{"formula": "loss of one O atom from adsorbed POF3 to the Ru(0001) surface, leaving PF3* and O*", "xc": "rev-vdW-DF2", "d(O–P) at the transition state for the bond being cleaved [Å]": 1.96, "imaginary frequency of the transition state (magnitude, rigid slab) [cm^-1]": 101, "net QTAIM charge on the adsorbate in the transition state [e]": -0.83, "ZPE correction to E_a,fwd [eV]": -0.01}
{"formula": "PO* → O* + P* on Al/Ni-terminated NiAl(110)", "xc": "rev-vdW-DF2", "d(O–P) at the transition state for the bond being cleaved [Å]": 1.83, "imaginary frequency of the transition state (magnitude, rigid slab) [cm^-1]": 16, "net QTAIM charge on the adsorbate in the transition state [e]": -1.36, "ZPE correction to E_a,fwd [eV]": -0.03}